Calculated properties

GaP (F-43m) with S on 6.25% of the P sites (1.5×10²¹ cm⁻³), periodic array of neutral dopants, at the undoped r2SCAN lattice, no spin-orbit coupling by LAK on r²SCAN geometries (remark: not checked against measurements) → number of free electrons per dopant atom 1
Zn2SnO4 (P4122) with Si on 3.12% of the Zn sites (7.7×10²⁰ cm⁻³), periodic array of neutral dopants, site beside 4 O, at the undoped r2SCAN lattice, site symmetry 2, no spin-orbit coupling by TASK on r²SCAN geometries (remark: not checked against measurements; another form is close in energy, and other methods may prefer it) → number of free electrons per dopant atom 2
Cl-doped γ-InSe (space group R3m), 6.25% Cl on the Se sublattice, 1.1×10²¹ cm⁻³, bulk layered compound, periodically repeated neutral dopant, 3-fold In-coordinated site in the top half of its layer along z, undoped r2SCAN+rVV10 lattice parameters, scalar-relativistic by HSE06 on r²SCAN+rVV10 geometries (remark: not checked against measurements; one dopant per cell can't show mixed charge states) → number of free electrons per dopant atom 1
Al_Cd-doped wurtzite CdSe (P63mc, 2.78% of Cd sites, 4.9×10²⁰ cm⁻³), ordered neutral dopants, r2SCAN+rVV10 lattice parameters of the pristine host, spin-orbit coupling neglected by LAK on r²SCAN geometries (remark: not checked against measurements) → number of free electrons per dopant atom 1
cubic BN (F-43m) doped with Si on 1.56% of the B sites (1.3×10²¹ cm⁻³), periodic dopants in the neutral charge state, lattice vectors of the r2SCAN-relaxed undoped host, spin-orbit effects omitted by HSE06 on r²SCAN geometries (remark: not checked against measurements) → number of free electrons per dopant atom 1, theoretical host bandgap before doping 5.786 eV
In$_{2}$O$_{3}$ (Ia-3) at a substitutional P doping level of 1.9×10²¹/cm³ (6.25% of In positions), charge-neutral periodic doping, site bonded to 6 oxygen atoms, cell fixed to the undoped r2SCAN lattice, dopant site symmetry 2, no spin-orbit interaction by LAK on r²SCAN geometries (remark: not checked against measurements; the host is distorted throughout the cell; one dopant per cell can't show mixed charge states) → number of free electrons per dopant atom 2
Zn$_{2}$SnO$_{4}$ (P$_{4122}$), with 12.5% of Sn replaced by Sb (1.5 × 10^21 cm^-3), periodic dopants in the neutral charge state, lattice vectors of the r2SCAN-relaxed undoped host, spin-orbit effects omitted by r2SCAN (remark: not checked against measurements) → number of free electrons per dopant atom 1
Zn2SnO4 (P4122) with W on 12.5% of the Sn sites (1.5×10²¹ cm⁻³), periodic array of neutral dopants, at the undoped r2SCAN lattice, no spin-orbit coupling by LAK on r²SCAN geometries (remark: not checked against measurements; one dopant per cell can't show mixed charge states; dopant states pin the Fermi level, so the carrier count is an estimate) → number of free electrons per dopant atom 0.08